{"formula": "gaseous PbH", "xc": "PBE0-D3(BJ)", "remark": "spin-orbit coupling is treated only roughly", "interatomic distance between the central lead atom and the hydrogen atom of the ligand [Å]": 1.845, "IAO atomic charge at the Pb center [e]": 0.16, "q(Pb) of the central atom from Bader analysis [e]": 0.38}
{"formula": "gaseous PbH4", "xc": "PBE0-D3(BJ)", "interatomic distance between the central lead atom and the hydrogen atom of the ligand [Å]": 1.747, "IAO atomic charge at the Pb center [e]": 0.43, "q(Pb) of the central atom from Bader analysis [e]": 0.98}
{"formula": "gaseous PbH2⁻", "case": "doublet, anion of: lead dihydride", "xc": "ωB97X-D3(BJ)", "Pb(center)–H(ligand) distance [Å]": 1.872, "H-Pb-H bond angle [°]": 91}